Calculated properties

Sb3GaP4 (space group Cm), at the lattice parameters of In3GaP4 by HSE06 → calculated band gap Eg 0.00 eV
Li2BiSbO6 (space group R3) by PBE0 → calculated band gap Eg 3.04 eV
MoSeTe, sheet, -3% uniaxial strain along a shortest lattice vector by HSE06@PBE → calculated band gap Eg 1.77 eV
ordered Na0.75Li0.25Cl0.75I0.25 (space group R3m), (0001)-plane biaxial strain: +2%, cell clamped out of plane by PBEsol → calculated band gap Eg 2.79 eV